First-principles data

| formula | space group | case | theory | mean radial displacement of the defect's first coordination shell (positive outward) [Å] | maximum host-atom displacement [Å] |
|---|---|---|---|---|---|
| ordered W0.25Mo0.75Se2 | P-6m2 | Va(Mo)× center (site 2 of 2), 36-atom cell | PBE+D3(BJ) | -0.029 | 0.035 |
| CdZnSn2O6 | R3 | Va(Cd)× center, 40-atom cell | DFT-PBEsol | 0.056 | 0.203 |
| ordered AlP0.25As0.75 | Pmm2 | As(Al)× center (next to 4 As), 32-atom cell | DFT-PBE | 0.139 | 0.144 |
| ordered Ta0.5Nb0.5Al3 | P4/mmm | Va(Nb)× center, 32-atom cell | DFT-PBE | -0.018 | 0.112 |
| Hf4CN2 | I4/mmm | Va(C)× center, 35-atom cell | DFT-r2SCAN | 0.022 | 0.055 |
| Janus PtSSe | P3m1 | neutral S vacancy, 27-atom cell | PBE+D3(BJ) | 0.034 | 0.137 |
| AlPS4 | I-4 | neutral S vacancy, 30-atom cell | DFT-r2SCAN | -0.311 | 0.610 |
| Cu2SSe | P3m1 | neutral Se vacancy (site 3 of 3), 36-atom cell | DFT-PBE | 0.883 | 1.154 |
| WMoSe2Te2 | P3m1 | Te(Se)× center (next to 3 W), 24-atom cell | rev-vdW-DF2 | 0.054 | 0.054 |
| InAs | - | In(As)× center, 32-atom cell | DFT-PBE | 0.108 | 0.108 |
| TiMoSe2Te2 | P-6m2 | Va(Mo)× center, 24-atom cell | rev-vdW-DF2 | 0.027 | 0.052 |
| CdNiO2 | R-3m | Va(Ni)× center, 32-atom cell | DFT-PBE | 0.151 | 0.180 |